Simulation summary

Crystal & System & Functional & Remark & Result \\
\hline
wz-AlN:Mg,Mo with 12.5% Mg and 4.17% Mo as percentages of all cation sites & cell and ions relaxed to zero stress, single Al40Mg6Mo2N48 SQS cell & hybrid DFT (HSE06) & - & static dielectric constant perpendicular to c at fixed strain 8.72; ε_∥(0) for E ∥ c at fixed strain 11.17 \\
wurtzite AlN doped with 41.7% Sc on the cation sites, with the dopants aligned in continuous columns along the c axis & fully relaxed Al28Sc20N48 supercell & DFT (LDA) & - & static dielectric constant perpendicular to c at fixed strain 10.29; ε_∥(0) for E ∥ c at fixed strain 15.66 \\
wz-AlN:Mg,Hf with 16.7% Mg and 16.7% Hf as percentages of all cation sites & (0001) film, +3% epitaxial strain, one Al32Mg8Hf8N48 SQS supercell & DFT (r2SCAN) & not checked against measurements & static dielectric constant perpendicular to c at fixed strain 9.43; ε_∥(0) for E ∥ c at fixed strain 14.32 \\
wurtzite AlN with Zn on 8.33% of the cation sites and Ti on 8.33% of the cation sites & (0001) film at -1% biaxial strain, one quasi-random Al40Zn4Ti4N48 cell & r2SCAN+rVV10 & not checked against measurements & static dielectric constant perpendicular to c at fixed strain 8.59; ε_∥(0) for E ∥ c at fixed strain 11.06 \\
wz-GaN:Zn,Nb with 25% Zn and 12.5% Nb as percentages of all cation sites & cell and ions relaxed to zero stress, single Ga30Zn12Nb6N48 SQS cell & DFT-PBEsol & not checked against measurements & static dielectric constant perpendicular to c at fixed strain 12.43; ε_∥(0) for E ∥ c at fixed strain 15.00 \\
wurtzite GaN with Be on 18.8% of the cation sites and compensating vacancies on 6.25% of the N sites & cell and ions relaxed to zero stress, single Ga39Be9N45 SQS cell & hybrid DFT (HSE06) & not checked against measurements & static dielectric constant perpendicular to c at fixed strain 8.80; ε_∥(0) for E ∥ c at fixed strain 10.11 \\
wz-AlN:Zn,Sn with 25% Zn and 25% Sn as percentages of all cation sites & cell and ions relaxed to zero stress, single Al24Zn12Sn12N48 SQS cell & r2SCAN+rVV10 & - & static dielectric constant perpendicular to c at fixed strain 10.22; ε_∥(0) for E ∥ c at fixed strain 11.72 \\
wz-AlN:Ca,Zr with 8.33% Ca and 8.33% Zr as percentages of all cation sites & (0001) film, +3% epitaxial strain, one Al40Ca4Zr4N48 SQS supercell & DFT (r2SCAN) & not checked against measurements & static dielectric constant perpendicular to c at fixed strain 9.66; ε_∥(0) for E ∥ c at fixed strain 12.36 \\
wurtzite Ga0.75Sc0.25N with In on 2.08% of the cation sites & stress-free, one quasi-random Ga35Sc12InN48 cell & DFT (LDA) & not checked against measurements & static dielectric constant perpendicular to c at fixed strain 10.71; ε_∥(0) for E ∥ c at fixed strain 12.86 \\
wurtzite Zn0.67Mg0.33O with Na on 4.17% of the cation sites and compensating vacancies on 2.08% of the O sites & cell and ions relaxed to zero stress, single Zn30Mg16Na2O47 SQS cell & DFT-PBEsol & not checked against measurements & static dielectric constant perpendicular to c at fixed strain 7.80; ε_∥(0) for E ∥ c at fixed strain 9.17 \\
wz-AlN:Ca,Si with 8.33% Ca and 8.33% Si as percentages of all cation sites & cell and ions relaxed to zero stress, single Al40Ca4Si4N48 SQS cell & r2SCAN+rVV10 & - & static dielectric constant perpendicular to c at fixed strain 8.39; ε_∥(0) for E ∥ c at fixed strain 9.95 \\
wz-AlN:Be,Zr with 16.7% Be and 16.7% Zr as percentages of all cation sites & cell and ions relaxed to zero stress, single Al32Be8Zr8N48 SQS cell & DFT-PBEsol & - & static dielectric constant perpendicular to c at fixed strain 11.22; ε_∥(0) for E ∥ c at fixed strain 17.57 \\
w-Ga0.75Sc0.25N:Gd with Gd at 2.08% of cation sites & cell and ions relaxed to zero stress, single Ga35Sc12GdN48 SQS cell & DFT (r2SCAN) & not checked against measurements & static dielectric constant perpendicular to c at fixed strain 10.63; ε_∥(0) for E ∥ c at fixed strain 12.87 \\
wurtzite GaN with La on 25% of the cation sites & stress-free, one quasi-random Ga36La12N48 cell & DFT (LDA) & not checked against measurements & static dielectric constant perpendicular to c at fixed strain 15.17; ε_∥(0) for E ∥ c at fixed strain 17.95 \\
wz-AlN:Ga,Gd with 8.33% Ga and 8.33% Gd as percentages of all cation sites & cell and ions relaxed to zero stress, single Al40Ga4Gd4N48 SQS cell & DFT (r2SCAN) & - & static dielectric constant perpendicular to c at fixed strain 8.81; ε_∥(0) for E ∥ c at fixed strain 10.27 \\
wurtzite Al0.83Sc0.17N with Gd on 4.17% of the cation sites & stress-free, one quasi-random Al38Sc8Gd2N48 cell & DFT (r2SCAN) & - & static dielectric constant perpendicular to c at fixed strain 9.07; ε_∥(0) for E ∥ c at fixed strain 11.31 \\
wurtzite Al0.75Sc0.25N with Zn on 6.25% of the cation sites and compensating vacancies on 2.08% of the N sites & cell and ions relaxed to zero stress, single Al33Sc12Zn3N47 SQS cell & hybrid DFT (HSE06) & - & static dielectric constant perpendicular to c at fixed strain 8.99; ε_∥(0) for E ∥ c at fixed strain 11.50 \\
wurtzite AlN with Ca on 8.33% of the cation sites and Ta on 4.17% of the cation sites & stress-free, one quasi-random Al42Ca4Ta2N48 cell & DFT (r2SCAN) & - & static dielectric constant perpendicular to c at fixed strain 8.55; ε_∥(0) for E ∥ c at fixed strain 10.24 \\
w-Al0.75Sc0.25N:Y with Y at 8.33% of cation sites & (0001) film, -1% epitaxial strain, one Al32Sc12Y4N48 SQS supercell & DFT-PBEsol & not checked against measurements & static dielectric constant perpendicular to c at fixed strain 10.16; ε_∥(0) for E ∥ c at fixed strain 13.53 \\
hexagonal wurtzite Zn0.67Mg0.33O with 6.25% oxygen deficiency in the form of uncompensated vacancies & cell and ions relaxed to zero stress, single Zn32Mg16O45 SQS cell & r2SCAN+rVV10 & not checked against measurements & static dielectric constant perpendicular to c at fixed strain 8.12; ε_∥(0) for E ∥ c at fixed strain 9.16 \\
wurtzite AlN with Ga on 12.5% of the cation sites and Lu on 12.5% of the cation sites & stress-free, one quasi-random Al36Ga6Lu6N48 cell & DFT-PBEsol & - & static dielectric constant perpendicular to c at fixed strain 9.17; ε_∥(0) for E ∥ c at fixed strain 10.96 \\
wurtzite AlN doped with 8.33% La on the cation sites, with the dopants aligned in continuous columns along the c axis & fully relaxed Al44La4N48 supercell & r2SCAN+rVV10 & - & static dielectric constant perpendicular to c at fixed strain 9.58; ε_∥(0) for E ∥ c at fixed strain 10.28 \\
wz-AlN:Mg,Zr with 8.33% Mg and 8.33% Zr as percentages of all cation sites & (0001) film, +2% epitaxial strain, one Al40Mg4Zr4N48 SQS supercell & DFT-PBEsol & not checked against measurements & static dielectric constant perpendicular to c at fixed strain 9.48; ε_∥(0) for E ∥ c at fixed strain 12.93 \\
B-doped wurtzite AlN with B on 8.33% of cation sites, confined to alternate (0001) planes & fully relaxed Al44B4N48 supercell & hybrid DFT (HSE06) & - & static dielectric constant perpendicular to c at fixed strain 8.26; ε_∥(0) for E ∥ c at fixed strain 9.35 \\
wurtzite BeO with Mg on 50% of the cation sites & stress-free, one quasi-random Be24Mg24O48 cell & DFT-PBEsol & not checked against measurements & static dielectric constant perpendicular to c at fixed strain 7.87; ε_∥(0) for E ∥ c at fixed strain 10.29; in-plane optical dielectric constant (perpendicular to c) 3.11; optical dielectric constant along the c-axis 3.16 \\
wz-AlN:Ca,Sn with 8.33% Ca and 8.33% Sn as percentages of all cation sites & cell and ions relaxed to zero stress, single Al40Ca4Sn4N48 SQS cell & DFT-PBEsol & - & static dielectric constant perpendicular to c at fixed strain 9.16; ε_∥(0) for E ∥ c at fixed strain 11.09 \\
w-AlN:Gd with Gd at 33.3% of cation sites & (0001) film, +1% epitaxial strain, one Al32Gd16N48 SQS supercell & r2SCAN+rVV10 & not checked against measurements & static dielectric constant perpendicular to c at fixed strain 10.97; ε_∥(0) for E ∥ c at fixed strain 14.35 \\
Mg-doped wurtzite ZnO with Mg on 25% of cation sites, confined to alternate (0001) planes & fully relaxed Zn36Mg12O48 supercell & DFT (r2SCAN) & not checked against measurements & static dielectric constant perpendicular to c at fixed strain 7.74; ε_∥(0) for E ∥ c at fixed strain 8.52 \\
w-AlN:Gd with Gd at 16.7% of cation sites & (0001) film, -3% epitaxial strain, one Al40Gd8N48 SQS supercell & DFT (r2SCAN) & not checked against measurements & static dielectric constant perpendicular to c at fixed strain 9.19; ε_∥(0) for E ∥ c at fixed strain 10.83 \\
wurtzite AlN with Sc on 27.1% of the cation sites & (0001) film at -1% biaxial strain, one quasi-random Al35Sc13N48 cell & DFT (LDA) & not checked against measurements & static dielectric constant perpendicular to c at fixed strain 9.39; ε_∥(0) for E ∥ c at fixed strain 12.04 \\
wurtzite AlN with Mg and Zr substituting for 12.5% and 12.5% of all cations, respectively, and successively filling neighboring (0001) planes & fully relaxed Al36Mg6Zr6N48 supercell & DFT (LDA) & - & static dielectric constant perpendicular to c at fixed strain 9.56; ε_∥(0) for E ∥ c at fixed strain 10.57 \\
wurtzite AlN with Ca on 4.17% of the cation sites and Ta on 2.08% of the cation sites & stress-free, one quasi-random Al45Ca2TaN48 cell & DFT-PBEsol & - & static dielectric constant perpendicular to c at fixed strain 8.69; ε_∥(0) for E ∥ c at fixed strain 10.52 \\